Simulation summary

r2SCAN+rVV10 predicts that the (110) surface of Ca3PI3 in I4_132, no. 214 (terminated by half a layer of Ca2I4 over PI3) has a Δz of surface Ca (positive away from the slab center) of -0.34 Å.
r2SCAN+rVV10 predicts that the (100) surface of BaTe3 in P-42_1m, no. 113 (terminated by Te over BaTe) has a Δz of surface Te (positive away from the slab center) of 0.06 Å.
r2SCAN+rVV10 gives the (011) surface of InSbS4 in P2/m, no. 10 (terminated by half a layer of Sb over 2 S) a Δz of surface Sb (positive away from the slab center) of -0.01 Å.
DFT-r2SCAN gives the (100) surface of IrRhHfMg in F-43m, no. 216 (terminated by half a layer of RhIr over MgHf) a Δz of surface Rh (positive away from the slab center) of -0.26 Å and a Δz of surface Ir (positive away from the slab center) of -0.24 Å.
DFT-r2SCAN predicts that the (010) surface of Sn5Rh3La2 in Ibam, no. 72 (terminated by Sn over LaRh) has a Δz of surface Sn (positive away from the slab center) of -0.33 Å.
DFT-r2SCAN gives the (110) surface of Ga2CuRh in Cmme, no. 67 (terminated by Ga2CuRh over Ga2CuRh) a Δz of surface Rh (positive away from the slab center) of -0.18 Å and a Δz of surface Cu (positive away from the slab center) of -0.06 Å.
DFT-r2SCAN predicts that the (10-10) surface of SrInSn in P63/mmc (ending in 0.5 Sr (out of 2 Sr) over In (out of InSn), Sn (out of InSn), 1.5 Sr (out of 2 Sr) and InSn) has a Δz of surface Sr (positive away from the slab center) of -0.26 Å.
DFT-r2SCAN predicts that the (111) surface of ReSmBa2O6 in Fm-3m, no. 225 (terminated by half a layer of Sm over Ba) has a Δz of surface Sm (positive away from the slab center) of -0.15 Å.